Calculated properties

formula & space group & theory & result \\
\hline
chalcopyrite-type LiPN2 (110) & - & r²SCAN & ionization potential 6.32 eV \\
rhombohedral IrBO3 & R-3c & the study of doping limits (r²SCAN, against HSE06's band edges) & p-type pinning energy relative to the VBM -2.45 eV; n-type doping limit below the CBM 1.13 eV \\
AlMoReO8 & P3m1 & LDA & total magnetic moment per atom 0.00 μB/atom \\
tetragonal SrIrGa & P4/nmm & r²SCAN & volume 22.6 A^3/atom \\
tetragonal RbInCl2F2 & P4/mmm & r²SCAN+rVV10 & volume 23.9 A^3/atom \\
hexagonal PtSeS & P6_3mc & HSE06 & theoretical band gap 1.03 eV \\
hexagonal AcPdP & P6_3/mmc & r²SCAN & total magnetic moment per atom 0.00 μB/atom \\
hexagonal Li2RaBaH6 & P6_3/mmc & r²SCAN & total magnetic moment per atom 0.00 μB/atom \\